crystal & system & method & remark & interaction potential at an internuclear distance of 1.2 Å [eV] & interaction potential at an internuclear distance of 1.3 Å [eV] & interaction potential at an internuclear distance of 1.4 Å [eV] & interaction potential at an internuclear distance of 1.5 Å [eV] & interaction potential at an internuclear distance of 1.6 Å [eV] & interaction potential at an internuclear distance of 1.8 Å [eV] \\
\hline
pair of neutral S and Ag atoms in vacuum & zero of energy at infinitely separated atoms, lowest electronic state obtained & scalar-relativistic MP2 & not checked against measurements & 41.15 & 25.58 & 15.49 & 8.917 & 4.609 & 0.044 \\